Calculated properties

r²SCAN predicts that the Al_Ga–O_i pair in InGaZnO4 (indium gallium zinc oxide) in #10 (Ga and Zn ordered in rows, charge -2, C1 symmetry, atom: the defect's Al, with 5 O as neighbours) (remark: the structure may be metastable in r2SCAN) has an on-site force constant along the stiffest axis (all other atoms fixed) of 30.9 eV/Å², an intermediate principal value of the onsite force-constant tensor Φii (all other atoms clamped) of 25.5 eV/Å² and a minimum principal value of the onsite force-constant tensor Φii (all other atoms clamped) of 13.5 eV/Å².

r²SCAN predicts that the Cr_i defect in 3C-carborundum in #216 (defect charge +1, spin magnetic moment 5 μB) has a Cr–C interatomic distance (4 closest C neighbours) of 1.98 Å, a k_stretch(Cr–C) for the 4 nearest C atoms of 13.0 eV/Å², a Cr–Si interatomic distance (6 closest Si neighbours) of 2.33 Å and a k_stretch(Cr–Si) for the 6 nearest Si atoms of 7.5 eV/Å².

r²SCAN predicts that a Zn atom (bonded to 4 O; 3.89 Å from the defect) at an O vacancy holding one H (charge +1; as H on metal; the missing O was bonded to 1 Ga and 3 Zn; nearest metals Ga at 1.7 Å, Zn at 2.2 Å, Zn at 2.3 Å, Zn at 2.6 Å and Zn at 3.4 Å) in amorphous gallium zinc oxide with an atomic Ga:Zn ratio of 1:2 (remark: not checked against measurements; a learned potential made the glass; without the cell's charged background, about 0.2 eV higher per unit of positive charge; with the core hole its sign may differ) has a Zn 1s XPS binding energy shift (initial-state approximation) referenced to the mean of all Zn sites in the defect-free film of 0.18 eV and an initial-state zinc 1s core-electron binding energy minus that of the same atom without the defect of 0.08 eV.

rev-vdW-DF2 predicts that an ordered monolayer of the carboxylic acid C13H23F3O2 (R-COOH → RCOO* + ½ H2, R = 12,12,12-trifluorododecyl) on (111) face of bare rhodium (3.22 × 10¹⁴ molecules/cm², 1 per cell) (remark: this kind of calculation missed its lab check; such tilts were far too large) has an inclination of the molecular tails to the surface normal of 54 °.

r2SCAN-D4/SMD//B3LYP-D4 predicts that the aqueous oxidation of the SiF-Si back bond at a corner site of an H-capped Si10 cluster modelling silicon (111), by H2O2 with HCl (3 more explicit waters, c(etchant) = 1 mol/L, etchant preassembled, oxidation in multiple steps) (remark: this method missed its lab check; the change with temperature is unreliable) has a log10 of the Eyring rate constant per bond (s⁻¹) at 80 °C and 1 M preassociated etchant of -0.7.

DD-PBE0 on HSE06 geometries gives the Co_Si defect in zinc-blende GeSi (an ordered alloy, charge -1, spin 1, about Cs symmetry, nucleus: Co with 4 Ge at 2.36 to 2.41 Å, part of the defect and with the most spin) (remark: transition-metal guests' couplings missed their lab check; the orbital term is left out, and may be large) a ⁵⁹Co Fermi contact coupling constant of -54.5 MHz and a ⁵⁹Co dipolar hyperfine term A_dip (A∥ = A_iso + 2A_dip) of -30.9 MHz.

rev-vdW-DF2 gives an ordered monolayer of the phosphonic acid C11H23O3P (R-PO(OH)2 → RPO3H* + H*, R = undec-10-enyl, H* on a surface anion) on bare AlN(10-10) (4.32 molecules per nm², 2 per cell) (remark: this kind of calculation missed its lab check; protons moved, so the layer isn't quite the equation's product; the molecules pull a cation off the surface, and may etch it) a z_max(molecules) − z_max(uncoated surface), excluding H atoms of 13.9 Å.

ωB97M-V with measured sublimation enthalpies predicts that the reaction Ir(C2H4)2Cp(g) + 11/8 O2(g) → Ir(s) + 3/4 CpH(g) + 2 C2H4(g) + 5/4 CO2(g) + 1/4 H2O(g) (remark: this method missed its lab check) has a ΔH(298 K) of reaction of -5.86 eV.

r2SCAN+rVV10 predicts that an N atom (in C6H16NSi; bonded to 2 C and Si) of reacted SiH3(NiPr2) (split into C6H16NSi (on Hf and O) and H (on Hf)) on HfO2(001) (monoclinic, clean surface) (at a coverage of 0.95/nm²) (remark: the surface is metastable, as it has a lower form; other products may be lower) has a N-C bond distance of 1.48 Å, a N-Si bond distance of 1.68 Å and a perpendicular height above the outermost heavy atom of the adsorbate-free substrate of 2.7 Å.

HSE06 predicts that the Al_Sn–Al_Sn pair in rutile tin(IV) oxide (charge 0, spin 1, about C1 symmetry, nucleus: Al with 6 O at 1.87 to 2.17 Å, part of the defect, 2.17 Å from the atom with the most spin) has a quadrupole coupling constant CQ(²⁷Al) of -3.84 MHz, an asymmetry parameter of the electric-field-gradient (EFG) tensor of 0.66, a spin density integrated over the atom's Voronoi cell of -0.007 electrons, a s contribution to the site's PAW-sphere spin magnetisation of -0.001 electrons, a p contribution to the site's PAW-sphere spin magnetisation of -0.003 electrons and an atomic d spin population ρd (PAW sphere) of -0.001 electrons.

HSE06 gives a vacant Ge site near the boundary between HfO2 and a Ge(001) substrate (3.2 Å inside the Ge from Ge/HfO2 interface 1 (top (001) face of Ge), site with 4 bonds to Ge) (remark: one site in one model; one charge is only metastable; includes a wider rearrangement of the stack; an unsure charge correction; this method missed its lab check; includes rebonding) a vertical (Franck–Condon) transition level from charge state 0 to +1, above EV of Ge of -0.28 eV, an ionic relaxation energy in charge state +1 after a vertical transition from charge state 0 of 1.26 eV and a mass-weighted displacement ΔQ between charge states +1 and 0 of 24.2 amu^½ Å.

r2SCAN+rVV10 predicts that the reaction OH* + H* → O* + H2(g) (elimination from an adsorbed fragment; the group's H leaves with the other site's H) at two bonded surface atoms (In-OH and N-H) on otherwise clean InN(10-10) surface (slab model with a 1.61 nm² lateral cell) (remark: not checked against measurements; the path's product lies well above the lowest; the surface rearranged as it relaxed) has a reaction energy with products at infinite separation of 4.68 eV.

r²SCAN predicts that an O atom (bonded to 4 In; 3.16 Å from the defect) at an O vacancy holding one H (charge +1; as H on metal; the missing O was bonded to 3 In; nearest metals In at 2.0 Å, In at 2.3 Å, In at 2.4 Å, In at 3.1 Å and In at 3.2 Å) in amorphous indium zinc oxide with an atomic In:Zn ratio of 2:1 (remark: not checked against measurements; a learned potential made the glass; the structure isn't a minimum in HSE06; without the cell's charged background, about 0.2 eV higher per unit of positive charge; with the core hole its sign may differ) has an O 1s XPS binding energy shift (initial-state approximation) referenced to the mean of all O sites in the defect-free film of 0.49 eV and an initial-state oxygen 1s core-electron binding energy minus that of the same atom without the defect of 0.07 eV.

r²SCAN predicts that an O atom (bonded to 2 In and 2 Zn; 3.49 Å from the defect) at an O vacancy (charge 0; the missing O was bonded to 1 In, 1 Ga and 1 Zn; nearest metals Zn at 1.5 Å, Ga at 1.7 Å, In at 2.5 Å, In at 3.1 Å and Ga at 3.4 Å) in amorphous In-Ga-Zn oxide (In:Ga:Zn = 3:2:1) (remark: such values missed their lab check; a learned potential made the glass) has an oxygen-17 quadrupolar coupling C_Q of 2.52 MHz and an EFG tensor asymmetry of 0.87.

HSE06 predicts that the Si_N–Ti_Si pair in β-trisilicon tetranitride in #176 (charge +3, spin 1, on the N site with 3 Si at a mean 1.74 Å, about Cs symmetry, nucleus: Si with 3 N at 1.70 to 1.75 Å, 2.71 Å from the atom with the most spin, mean of 2 alike) (remark: the isotropic part lacks core polarization) has an eigenvalue of A(²⁹Si) closest to zero of -6.31 MHz, an intermediate-magnitude principal value of the ²⁹Si hyperfine tensor of -6.99 MHz and a ²⁹Si principal hyperfine coupling constant of largest magnitude of -14.0 MHz.

optB88-vdW//rev-vdW-DF2 predicts that Mo(CH2CHCH2)4* → Mo(CH2CHCH2)3* + CH2CHCH2* on Mo(110) precovered with 11.4 H atoms/nm² (slab area 1.75 × 10⁻¹⁴ cm² per cell) (remark: the same calculation in rev-vdW-DF2 missed its lab check on clean surfaces' barriers) has a forward activation barrier from the adsorbed reactant of 1.06 eV and a difference in gas-referenced transition-state energy between the covered and clean surfaces (covered − clean) of 1.39 eV.

HISS gives near-interfacial V_O in an amorphous Al2O3/InGaZn4O7 bilayer, both layers amorphous (0.7 Å into the amorphous Al2O3 from interface 1, total charge +2, reaction: H in the O vacancy + H on a nearby anion → the vacancy + H2) (remark: one path at one site in one model; the H2 is bound to the site; the top is that of the reactants' approach, before the bond breaks; the reactants have a lower arrangement; not checked against measurements) an energy barrier from the initial state to the transition state of 0.02 eV.

HSE06 gives the La_Zn defect in zinc-blende ZnS in #216 (Δμi = 0 for all elements, relative to the elemental phases) (remark: a hybrid suits this metal reservoir poorly; not checked against measurements) a formation energy with the Fermi level at midgap of -1.36 eV, an equilibrium charge state for a mid-gap Fermi level of 1 e and a formation energy at the VBM for charge state +1 of -3.04 eV.

r2SCAN+rVV10 gives a single W atom adsorbed on Au(111) at a biaxial strain of −3% (remark: not checked against measurements; a lower site may have been missed; the adatom is metastable, as it's lower once it enters or rearranges the surface) a surface migration energy by the hopping mechanism, easiest direction of 0.064 eV and an exchange diffusion barrier with a surface atom of 0.330 eV.

r2SCAN+rVV10 gives erbium-doped ZrO2, monoclinic P21/c polymorph, 6.25% cation-site substitution, 1.56% of O sites vacant as compensation (coherent with the (001) plane of the polar phase at -2% biaxial strain, in its own most stable orientation, one SQS supercell (Zr30Er2O63)) (remark: not checked against measurements; 4f levels left out) a computed E_gap (counting any defect levels) of 4.0 eV.

HISS predicts that missing O atom with F added, near the boundary of amorphous Al2O3 on amorphous SiO2 (2.6 Å deep in a-Al2O3, measured from interface 1) (remark: one site in one model; a nearby site is lower; a lower state of another sort isn't counted; a lower structure may be missing; not checked against measurements) has an energy of reaction for passivation, atoms referenced to F2 molecules, Fermi energy at midgap of a-Al2O3 (negative = exothermic) of -5.88 eV and a reaction energy for passivating the defect with HF and liberating 1/2 H2, Fermi level at the middle of the amorphous Al2O3 band gap (exothermic negative) of -2.84 eV.

r²SCAN gives an In atom (bonded to 6 O; 2.63 Å from the defect) at interstitial H (charge -1; as a hydroxyl; nearest metals Zn at 2.5 Å, In at 2.6 Å, In at 2.8 Å, In at 2.9 Å and In at 3.3 Å) in amorphous In-Ga-Zn oxide (In:Ga:Zn = 10:1:1) (remark: not checked against measurements; a learned potential made the glass; it may ionize in a larger cell; metals trap two of the electrons, and in HSE06 such forms are almost never as stable as charge +1; without the cell's charged background, about 0.2 eV higher per unit of positive charge; with the core hole its sign may differ) an In 1s XPS binding energy shift (initial-state approximation) referenced to the mean of all In sites in the defect-free film of -0.09 eV and an initial-state indium 1s core-electron binding energy minus that of the same atom without the defect of 0.15 eV.

HSE06 predicts that the Be_Ga–Sn_Ga pair in monoclinic gallium sesquioxide (lowest-energy structure taken separately for each charge) (remark: the supercell may bias an open shell's anisotropy; not checked against measurements) has a gradient of formation energy against tensile biaxial strain, (001) plane, charge +1, p-type limit (EF at VBM) of 41 meV/% and a dE^f/dε under [100] uniaxial tension, charge state +1, EF = EV of 16 meV/%.

collision-limit rate theory on PBE0-D3(BJ)//ωB97X-D3(BJ) gives the gas-phase ligand exchange HfH3F + BH3 → HfH4 + BH2F (remark: not checked against measurements; no saddle was found, and the real rate may be far lower; the pair may be trapped as a complex) a log10 k∞ at 100 °C (upper limit, k∞ in cm³ molecule⁻¹ s⁻¹) of -23.6, a log10 k∞ at 200 °C (upper limit, k∞ in cm³ molecule⁻¹ s⁻¹) of -20.6, a log10 k∞ at 300 °C (upper limit, k∞ in cm³ molecule⁻¹ s⁻¹) of -18.6 and a log10 k∞ at 400 °C (upper limit, k∞ in cm³ molecule⁻¹ s⁻¹) of -17.2.

PBE0-D4//rev-vdW-DF2 predicts that solid Yb(C11H21Si2)3 (C11H21Si2 has SMILES C[Si](C)(C)c1cc[c-]([Si](C)(C)C)c1) (crystalline molecular solid, P21/c symmetry, primitive-cell Z = 4) (remark: the same calculation in rev-vdW-DF2 missed its lab check on differences between like compounds) has a magnitude of the static lattice energy (vibrations neglected) of 154.5 kJ/mol, a molar enthalpy of sublimation at T = 298 K, taken as the electronic sublimation energy minus 2RT of 149.6 kJ/mol and a change in D4 dispersion energy on sublimation (static, gas minus crystal) of 193.8 kJ/mol.

r²SCAN predicts that the Ca_Al–Cu_i pair in α-aluminum(III) oxide in #167 (lowest-energy structure taken separately for each charge) (remark: not checked against measurements) has an algebraically smallest eigenvalue of Pij, the elastic dipole tensor, in the 0 charge state (positive if the crystal expands) of 31.3 eV, an intermediate principal elastic dipole component, charge 0 (sign convention: positive = expansive) of 38.1 eV and a P1 in the 0 charge state (elastic dipole principal values ordered P1 ≥ P2 ≥ P3, positive for dilatation of the crystal) of 38.1 eV.

PBEsol on r2SCAN geometries predicts that the Ti_Ir defect in IrSi (iridium monosilicide) in #62 (chemical potentials bounded by the elemental phases or spontaneous vacancy formation, competing compounds not considered) (remark: not checked against measurements) has a solution energy of Ti under Ir-rich conditions, relative to bulk Ti of -0.05 eV and a solution energy of Ti under Si-rich conditions, relative to bulk Ti of -1.51 eV.

r2SCAN+rVV10 on rev-vdW-DF2 geometries predicts that an ordered monolayer of the amine C8H19N (R-NH2 → RNH2*, R = octyl) on bare Ti(0001) (4.49 molecules per nm², 1 per cell) (remark: this kind of calculation missed its lab check; r2SCAN+rVV10's magnetism here may be an artefact; such changes were mostly too negative; without spin, though the layer may be magnetic) has a coating-induced work function change of -2.95 eV.

a mean-field microkinetic model on optB88-vdW//rev-vdW-DF2 (worse than guessing on published processes) predicts that thermal ALD of MoSi2 on Si-terminated hexagonal MoSi2(10-11) from MoI4, then Si3H8 (doses: 10 Pa for 2 s then 100 Pa for 10 s, with 5 s purges) (remark: this model missed its lab check; growth from the precursor alone may be false; saturation is unsure, as dense layers rebuild the surface; unlimited, CVD-like growth from an endless supply of gas, with solid MoI2 favoured; the amount may depend on the film's assumed reach) has a net growth per cycle (GPC) of Mo at 200 °C of 20 atoms/nm² and a net growth per cycle (GPC) of Si at 200 °C of 40 atoms/nm².

ωB97M-V//ωB97X-D3(BJ) predicts that the gas-phase dissociative ionization e⁻ + Si(OMe)3(dmp) → Si(OMe)3 + dmp⁺ (rearranged) + 2 e⁻ (dmp: 3-dimethylaminopropyl) (remark: not checked against measurements) has a thermochemical onset at 0 K of 9.08 eV.

ωB97X-D3(BJ) predicts that the homogeneous gas reaction of IrCl3 with N2O yielding IrOCl3 and N2 by transfer of an oxygen atom has a ΔS‡(298 K, 1 bar) from separated reactants on the triplet surface of -139.6 J/(mol K) and a ZPE correction to ΔH‡ (triplet surface, relative to separated reactants) of -4.6 kJ/mol.

rev-vdW-DF2 gives the reaction AlCpI2* → AlCpI* + I* on Al-terminated NiAl(100) (remark: this method missed its lab check; an adsorbate's ring lies on the surface, and has nearly left its metal) a forward activation barrier from the adsorbed reactant of 0.10 eV.